At the DD-RSH-CAM level, cadmium metaborate (CdB$_{2}$O$_{4}$) [I4/m, tetragonal] (uniaxial strain ε = -1.2% along [001]) shows a theoretical lowest direct bandgap of 7.140 eV.
At the mTASK level, LiBaSr3B3N6 [R-3m] shows a theoretical lowest direct bandgap of 4.872 eV.